formula; system; method; remark; result
clean anatase TiO2(101); "surface Ti atom (bonded to 5 O, and to F of the adsorbate; 0.6 Å below the adsorbate-free surface's top heavy atom) beside reacted ClF3 (split into ClF2 (on O) and F (on Ti)), surface coverage 0.86 nm⁻²"; r²SCAN ΔSCF on r²SCAN+rVV10 geometries; "its lab check passed, but had no case like this; other products may be lower; less sure for a transition metal in a compound"; initial-state part of BE(Ti 2p3/2) − BE(substrate Ti 2p3/2) 0.17 eV
hydroxylated α-Al2O3(0001) surface with 15.3 bridging OH groups per nm²; Ti atom (bonded to 4 O, and to O of the surface) of intact adsorbed Ti(OEt)4, surface coverage 0.73 nm⁻²; r²SCAN ΔSCF on r²SCAN+rVV10 geometries; "not checked against measurements; less sure for a transition metal in a compound"; initial-state part of the Ti 2p3/2 shift (relative to Ti bonded to 4 O in gaseous Ti(OEt)4) 0.73 eV